Simulation summary

r2SCAN+rVV10 gives the reaction Cu* + Cl* + NH3(g) → Cu(NH2)* + HCl(g) at a top Cu atom (originally bonded to 4 Cl) on CuCl₂(001) surface (periodic surface cell, 1.67 nm² in area) (remark: not checked against measurements; a lower magnetic state may exist) a reaction energy of the ligand's uptake of 0.53 eV.
HSE06-D3(BJ)//r2SCAN+rVV10 predicts that the reaction Zn* + F* + CF3COOH(g) → Zn(CF3COO)* + HF(g) at a top Zn atom (originally bonded to 5 F) on ZnF₂(110) surface (periodic surface cell, 1.65 nm² in area) (remark: not checked against measurements) has a reaction energy of the ligand's uptake of -0.58 eV.
rev-vdW-DF2//r2SCAN+rVV10 gives the reaction Zr(NMe2)2* + F* + HNMe2(g) → Zr(NMe2)3* + HF(g) at a top Zr atom (originally bonded to 6 F) on ZrF₄ in the amorphous phase (periodic surface cell, 1.39 nm² in area) (remark: not checked against measurements; a state may be metastable; one site of one small amorphous model) a reaction energy of the ligand's uptake of 1.14 eV.
rev-vdW-DF2//r2SCAN+rVV10 predicts that the reaction Hf* + F* + Hacnac(g) → Hf(acnac)* + HF(g) (acnac = 4-iminopent-2-en-2-olate) at a top Hf atom (originally bonded to 6 F; already out on the surface, 6.3 Å from its lattice site) on m-HfO₂(1̄11) fluorinated to 18.3 F per nm² (rebuilt surface geometry, in-plane cell area 1.31 nm²) (remark: not checked against measurements; the surface has many rebuilt forms, and lower ones may exist; the surface is metastable, as it has a lower form) has a reaction energy of the ligand's uptake of -0.50 eV.
rev-vdW-DF2//r2SCAN+rVV10 gives the reaction Pd(CF3COO)* + Cl* + CF3COOH(g) → Pd(CF3COO)2* + HCl(g) at a top Pd atom (originally bonded to 4 Cl) on α-PdCl₂ (110) surface (periodic surface cell, 1.55 nm² in area) (remark: not checked against measurements) a reaction energy of the ligand's uptake of 0.58 eV.
HSE06-D3(BJ)//r2SCAN+rVV10 gives the reaction Sn(NMe2)3* + F* + HNMe2(g) → Sn(NMe2)4* + HF(g) at a top Sn atom (originally bonded to 6 F) on SnF₄(001) surface (periodic surface cell, 1.65 nm² in area) (remark: not checked against measurements; a state may be metastable) a reaction energy of the ligand's uptake of 0.51 eV.
r2SCAN+rVV10 predicts that the reaction Cu(THF)* + THF(g) → Cu(THF)2* at a top Cu atom (originally bonded to 3 Cl) on CuCl(110) surface (periodic surface cell, 1.60 nm² in area) (remark: not checked against measurements; a state may be metastable; the whole slab distorted, so it may not be the real surface) has a reaction energy of the ligand's uptake of -0.46 eV.
rev-vdW-DF2//r2SCAN+rVV10 gives the reaction La(CF3COO)2* + F* + CF3COOH(g) → La(CF3COO)3* + HF(g) at a top La atom (originally bonded to 9 F) on LaF3(0001) (1.33 nm² cell) (remark: not checked against measurements) a reaction energy of the ligand's uptake of -0.18 eV.
rev-vdW-DF2//r2SCAN+rVV10 gives the reaction CaCl2(py)* + pyridine(g) → CaCl2(py)2* (py = pyridine) at a top Ca atom (originally bonded to 5 O) on bare CaO(100) (1.37 nm² cell) (remark: not checked against measurements; a state may be metastable; crowded by its periodic images) a reaction energy of the ligand's uptake of -0.07 eV.
HSE06-D3(BJ)//r2SCAN+rVV10 gives the reaction Al(NH2)* + F* + NH3(g) → Al(NH2)2* + HF(g) at the added Al atom (originally bonded to 5 F) on α-AlF₃(011̄2) with one extra AlF₃ formula unit (periodic surface cell, 1.92 nm² in area) (remark: not checked against measurements) a reaction energy of the ligand's uptake of 0.33 eV.
HSE06-D3(BJ)//r2SCAN+rVV10 predicts that the reaction HfH* + F* + SiH4(g) → HfH2* + SiH3F(g) at the added Hf atom (originally bonded to 6 F) on HfF₄(100) slab with one more HfF₄ unit (periodic surface cell, 1.52 nm² in area) (remark: not checked against measurements) has a reaction energy of the ligand's uptake of 0.95 eV.
ωB97M-V//r2SCAN+rVV10 predicts that the reaction La* + Cl* + Hacnac(g) → La(acnac)* + HCl(g) (acnac = 4-iminopent-2-en-2-olate) at a top La atom (originally bonded to 8 Cl) on LaCl₃(101̄0) surface (periodic surface cell, 1.96 nm² in area) (remark: not checked against measurements) has a reaction energy of the ligand's uptake of -0.11 eV.
HSE06-D3(BJ)//r2SCAN+rVV10 predicts that the reaction Ga* + F* + NH3(g) → Ga(NH2)* + HF(g) at a top Ga atom (originally bonded to 3 F and 2 O) on fluorinated β-Ga2O3(010), with 11.6 F per nm² (1.37 nm² cell) (remark: not checked against measurements; the surface is metastable, as it has a lower form) has a reaction energy of the ligand's uptake of -0.59 eV.
RPBE//r2SCAN+rVV10 gives the reaction Ge(hfac)2* + Hhfac(g) → Ge(hfac)3* + H* (on O) at a top Ge atom (originally bonded to 5 O) on bare rutile GeO2(110) (1.43 nm² cell) (remark: not checked against measurements; a state may be metastable; crowded by its periodic images; sensitive to the slab's thickness) a reaction energy of the ligand's uptake of 0.33 eV.
HSE06-D3(BJ)//r2SCAN+rVV10 gives the reaction Sn* + CO(g) → Sn(CO)* at a top Sn atom (originally bonded to 5 O and 1 F) on fluorinated rutile SnO2(110), with 9.3 F per nm² (1.29 nm² cell) (remark: not checked against measurements; a state may be metastable; sensitive to the slab's thickness) a reaction energy of the ligand's uptake of 1.31 eV.
rev-vdW-DF2//r2SCAN+rVV10 predicts that the reaction Ca* + CO(g) → Ca(CO)* at a top Ca atom (originally bonded to 7 F) on CaF₂(111) surface (periodic surface cell, 1.52 nm² in area) (remark: not checked against measurements) has a reaction energy of the ligand's uptake of -0.21 eV.
r2SCAN+rVV10 predicts that the reaction Cu(py)* + pyridine(g) → Cu(py)2* (py = pyridine) at a top Cu atom (originally bonded to 3 I) on CuI(110) (1.52 nm² cell) (remark: not checked against measurements; a state may be metastable; crowded by its periodic images; includes a rearrangement of the surface) has a reaction energy of the ligand's uptake of -0.70 eV.
r2SCAN+rVV10 gives the reaction Ti(SCH3)3* + CH3SH(g) → Ti(SCH3)4* + H* (on O) at a top Ti atom (originally bonded to 5 O) on bare rutile-phase TiO₂(110) slab (periodic surface cell, 1.15 nm² in area) (remark: not checked against measurements; a state may be metastable; sensitive to the slab's thickness) a reaction energy of the ligand's uptake of -0.51 eV.
rev-vdW-DF2//r2SCAN+rVV10 predicts that the reaction GaBr* + F* + SiBr4(g) → GaBr2* + SiFBr3(g) at the added Ga atom (originally bonded to 6 F) on GaF₃(011̄2) slab with one more GaF₃ unit (periodic surface cell, 2.01 nm² in area) (remark: not checked against measurements; a state may be metastable) has a reaction energy of the ligand's uptake of -0.85 eV.
ωB97M-V//r2SCAN+rVV10 gives the reaction Al* + NMe3(g) → Al(NMe3)* at a top Al atom (originally bonded to 3 F and 3 O) on α-Al₂O₃(0001) slab with a fluorinated surface holding 10.2 F per nm² (rebuilt surface geometry, in-plane cell area 1.37 nm²) (remark: not checked against measurements; a state may be metastable; the surface has many rebuilt forms, and lower ones may exist) a reaction energy of the ligand's uptake of -1.85 eV.
HSE06-D3(BJ)//r2SCAN+rVV10 gives the reaction Cu* + H(Me2amd)(g) → Cu(Me2amd)* + H* (on O) (Me2amd = N,N'-dimethylacetamidinate) at a top Cu atom (originally bonded to 3 O) on unpassivated CuO(111) surface (periodic surface cell, 1.39 nm² in area) (remark: not checked against measurements; r2SCAN+rVV10 distorts this crystal's cell) a reaction energy of the ligand's uptake of -2.37 eV.
RPBE//r2SCAN+rVV10 gives the reaction In(OiPr)2* + F* + iPrOH(g) → In(OiPr)3* + HF(g) at a top In atom (originally bonded to 3 O and 3 F) on fluorinated (111) facet of bixbyite In₂O₃ carrying 3.4 F per square nanometre (periodic surface cell, 1.78 nm² in area) (remark: not checked against measurements; a state may be metastable) a reaction energy of the ligand's uptake of 1.06 eV.